DFT results

At the r2SCAN meta-GGA level, an O atom (of a hydroxyl; neighbours Zn at 2.04 Å (which has 4 O), In at 2.19 Å (6 O), In at 2.33 Å (5 O); H at 0.986 Å; 0.99 Å from the defect) at interstitial H (charge -1; as a hydroxyl; nearest metals Zn at 2.5 Å, In at 2.7 Å, Ga at 2.8 Å, In at 2.8 Å and In at 3.0 Å) in amorphous InGaZnO_x (In/Ga/Zn molar ratio 1/3/2) (remark: such values missed their lab check; a learned potential made the glass; metals trap two of the electrons, and in HSE06 such forms are almost never as stable as charge +1; includes a lasting rearrangement of the glass) shows a quadrupole coupling C_Q of ¹⁷O of -5.45 MHz and a field-gradient asymmetry η of 0.15.

According to RPBE on r2SCAN geometries, Ti on Rh's site at the intrinsic stacking fault on (111) in Rh [Fm-3m] (remark: not checked against measurements) has a segregation energy (on the site nearest the fault plane, negative if bound) of -0.162 eV.

According to HSE06-D3(BJ) on r2SCAN+rVV10 geometries, a bilayer of α-In2Se3-type Ga2S3 (fourfold side down) midway between AbBcA BcCaB and AbBcA CaAbC stacking (stacking order: bottom → top, anions: uppercase) (remark: not checked against measurements) has an electrostatic potential step (vacuum above minus below) of -3309.5 mV.

At the harmonic transition-state theory on r2SCAN+rVV10//rev-vdW-DF2 level, the reaction Al(CH3)* + H* → Al* + CH4* on Ru(10-11) (remark: the same calculation in rev-vdW-DF2 missed its lab check on barriers; a lower path, on which other bonds change too, may exist) shows a log10 of the forward rate constant in s⁻¹ (200 °C, per site at unit coverages) of -6.2, a log10 of the forward rate constant in s⁻¹ (300 °C, per site at unit coverages) of -2.9, a log10 of the forward rate constant in s⁻¹ (400 °C, per site at unit coverages) of -0.5 and a log10 of the backward rate constant in s⁻¹ (300 °C, per site at unit coverages) of 1.9.

At the PBEsol on r2SCAN geometries level, glide on (110) with slip vector 1/2[1-10] in TiN [Fm-3m, cubic] (compressed by 3% perpendicular to the plane, with the work term for that constant stress included) (remark: not checked against measurements) shows a unstable stacking fault energy (relaxed only along the normal) of 2253 mJ/m².

At the HSE06 hybrid DFT level, an O vacancy with added NH near the interface of Si4O5N2 on Si(001) (0.3 Å from interface 1 on the amorphous Si4O5N2 side) (remark: one site in one model; one charge is only metastable; the passivant doesn't stay bonded at the defect; its rebonding leaves an atom further out short of a bond; this method missed its lab check) shows a transition level above valence band of Si (0/-2) of 2.44 eV.

At the r2SCAN on r2SCAN+rVV10 geometries level, a surface Co atom (bonded to 9 Co; level with the surface's top heavy atom; one of 16 alike) of Co(0001) (clean surface) shows a Bader charge of Co (ground state) of -0.02 e, a Bader charge of Co (with the core hole, counting its charge) of -0.12 e, a local spin moment of Co (ground state) of 1.86 μB and a local spin moment of Co (with the core hole) of 0.53 μB.

According to r2SCAN+rVV10, a 4-atom Mo cluster on α-cristobalite SiO2(101) with 4.9 single silanols per nm² (unreacted with the surface) (remark: this method missed its lab check; may include a change of the surface itself; rests on an intact structure that is metastable against reacting with the surface; the flat form isn't level) has an energy of the heaped or upright form less the flat-lying form of 0.48 eV.

According to ωB97M-V//ωB97X-D3(BJ), the gas-phase dissociative ionization e⁻ + HfCl2(NEtMe) → HfCl2 + NEtMe⁺ (rearranged) + 2 e⁻ (remark: not checked against measurements) has a thermochemical threshold energy at 0 K of 9.10 eV.

At the DFT (PBEsol) level, randomly located silicon vacancy defects (V_Si) in NbSi2 [P6_222, hexagonal] (c = 5.8/100 per lattice site, or 9% relative to Si sites only) shows a root-mean-square displacement of the atoms from their lattice sites of 0.06 Å and a largest principal strain against the perfect crystal at equal volume (in any cell, uncertain by up to 2 points) of 0.4 %.

According to ωB97M-V/SMD//B3LYP-D4, Ge–N bond cleavage in Ge(OH)3-NH2 (a cluster model of an oxidized germanium nitride surface) by OH⁻ in aqueous solution (associative pathway, 3 additional explicit waters, etchant concentration 1 mol/L) (remark: this method missed its lab check) has a Gibbs energy of the reactant complex relative to the separated reactants (25 °C) of -0.6 kJ/mol, a Gibbs energy of the first transition state relative to the separated reactants (Ge-O forms and H transfer, 25 °C) of 27.9 kJ/mol, a Gibbs energy of the first intermediate relative to the separated reactants (adduct, 25 °C) of -7.9 kJ/mol, a Gibbs energy of the second transition state relative to the separated reactants (H transfer, 25 °C) of 14.1 kJ/mol, a Gibbs energy of the second intermediate relative to the separated reactants (adduct, 25 °C) of -2.1 kJ/mol and a Gibbs energy of the third transition state relative to the separated reactants (H transfer, 25 °C) of -1.0 kJ/mol.

According to DFT (PBEsol), an ordered alloy with antimony at a site fraction x = 1/4 on the arsenic sublattice of GaAs [F-43m, cubic] (charge-neutral Ga4As3Sb cell with P-43m symmetry) has a mean lattice constant a (of the host's cell) of 5.778 Å.

At the PBE0-D3(BJ)//ωB97X-D3(BJ) level, the gas-phase dissociative ionization e⁻ + IrCp(CO)(PMe3) → Ir(CO)(PMe3) + Cp⁺ + 2 e⁻ (remark: not checked against measurements) shows a thermochemical threshold energy at 0 K of 12.22 eV.

According to ωB97M-V//ωB97X-D3(BJ), gaseous LaBr2 (name: lanthanum dibromide) has a La 6s share of the extra electron's orbital in the relaxed anion of 68 %, a La 5d share of the extra electron's orbital in the relaxed anion of 24 %, a share of the extra electron's orbital in the relaxed anion that lies outside the free atoms' occupied shells of 7 % and a root-mean-square radius of the extra electron's orbital in the relaxed anion of 2.6 Å.

According to B2GP-PLYP-D3(BJ)//ωB97X-D3(BJ), the gas-phase dissociative ionization e⁻ + BCl3(thf) → BCl2(thf)⁺ + Cl + 2 e⁻ (thf: tetrahydrofuran) (remark: not checked against measurements) has a thermochemical threshold energy at 0 K of 9.73 eV.

At the transition-state theory on r2SCAN+rVV10 level, H2O adsorbed on a full inhibitor layer of butanethiol (bound by BuSH + OH* → C4H9S* + H2O; 3.0 per nm²) on hydroxylated m-ZrO2(-111) with 4.5 bridging OH/nm² (cell footprint 1.33 nm²) (remark: this method missed its lab check on layers' densities and losses) shows a Arrhenius activation energy of molecular desorption (250 °C) of 0.83 eV, a log10 of the prefactor of molecular desorption in s⁻¹ (250 °C) of 16.3, a log10 of the rate constant of molecular desorption in s⁻¹ (150 °C) of 6.4, a log10 of the rate constant of molecular desorption in s⁻¹ (250 °C) of 8.3, a log10 of the rate constant of molecular desorption in s⁻¹ (350 °C) of 9.6 and a log10 of the rate constant of molecular desorption in s⁻¹ (450 °C) of 10.5.

At the HISS level, a Si dangling bond (backed by three Si, a centre of the Pb family) near the interface of SiO2/Si(001) (model 2) (1.2 Å into the Si from interface 2, total charge 0, reaction: Si-H + H′2 → Si-H′ + HH′) (remark: one path at one site in one model; the reactants have a lower arrangement; the same calculation in HSE06 missed its lab check) shows an energy of the initial state relative to the neutral passivated site alone and H2 in the gas of 0.43 eV.

According to transition-state theory on HSE06-D3(BJ)//r2SCAN+rVV10, the etch step (*N)2(*NH)SiF + H2O(g) → (*N)2SiF(OH)···*NH2 (H2O adding across the Si-N back bond (to *NH)) on β-Si3N4(0001) with surface densities of 6.0 NH2/nm² and 6.0 NH/nm² (simulation cell with a 1.50 nm² cross-section parallel to the surface) (remark: r2SCAN+rVV10 missed its lab check on barriers) has a log10 of the rate of crossing the barrier in s⁻¹ (from the gas at 1 Torr, per free site, 25 °C) of -20.3, a log10 of the rate of crossing the barrier in s⁻¹ (from the gas at 1 Torr, per free site, 250 °C) of -11.0, a log10 of the rate of crossing the barrier in s⁻¹ (from the gas at 1 Torr, per free site, 600 °C) of -5.9, a log10 of the rate constant of crossing the barrier in s⁻¹ (from the adsorbed state, 25 °C) of -16.7, a log10 of the rate constant of crossing the barrier in s⁻¹ (from the adsorbed state, 250 °C) of -4.8 and a log10 of the rate constant of crossing the barrier in s⁻¹ (from the adsorbed state, 600 °C) of 1.4.

According to LC-ωPBE-D3(BJ)/SMD//B3LYP-D4 with no outer waters, the aqueous conversion of [Zr(H3SiO4)2(OH)2(H2O)3] (pentagonal bipyramidal, singlet, ligand bound by 2 O, protonated at O ×6) to [Zr(H3SiO4)2(OH)2(H2O)] (trigonal bipyramidal, singlet, ligand bound by 2 O, protonated at O ×6) (balanced by liquid water; ligand, in any protonation state: silicate) (remark: not checked against measurements) has a standard Gibbs energy change at 25 °C of -12.1 kJ/mol.

According to rev-vdW-DF2, B migration toward the interior of molybdenum at its stepped (321) surface (1.8 B/nm², most stable site at depth ≤ 2.15 Å → most stable site at 2.15–4.3 Å depth) (remark: not checked against measurements) has an overall barrier (without zero-point energy) of 1.93 eV, a zero-point correction to the barrier of -0.03 eV and a rate prefactor (300 °C) of 8.9e+12 s⁻¹.

According to B2GP-PLYP-D3(BJ)//ωB97X-D3(BJ), gaseous AlH2(hmds) (name: (bis(trimethylsilyl)amido)dihydridoaluminium) (remark: not checked against measurements) has an adiabatic ionization energy of 8.21 eV, an adiabatic electron affinity of 0.24 eV and an anion vertical detachment energy of 1.22 eV.

At the r2SCAN meta-GGA level, C at the B position (C(B)) in Al7BN8 [Cm, monoclinic] (ordered phase of the alloy) shows a Bader charge of the C atom (defect charge +1) of 1.19 e, a Bader charge of the C atom (defect charge 0) of 0.83 e and a Bader charge of the C atom (defect charge -1) of 0.18 e.

At the RPBE//r2SCAN+rVV10 level, the reaction In* + 3 F* + 2 Hhfac(g) → In vacancy + InF(hfac)2(g) + 2 HF(g) at a top In atom (originally bonded to 6 F) on InF3(01-12) surface (simulation cell with a 1.17 nm² cross-section parallel to the surface) (remark: r2SCAN+rVV10 missed its lab check on which materials etch) shows an overall reaction energy per atom removed of 2.66 eV.

At the r2SCAN+rVV10 level, a free-standing (010) film of 6 cation layers cut from polar orthorhombic (Pca21) Hf0.5Zr0.5O2 (polar axis c, Hf and Zr in alternate planes, with 1 NH3 taken up on each face per 27 Å² cell) (remark: not checked against measurements) shows a surface stress along the cell's 5.06 Å edge (positive if tensile) of -1.97 N/m, a surface stress perpendicular to the cell's 5.06 Å edge (positive if tensile) of 0.80 N/m and a magnitude of the shear surface stress along the cell's 5.06 Å edge of 0.48 N/m.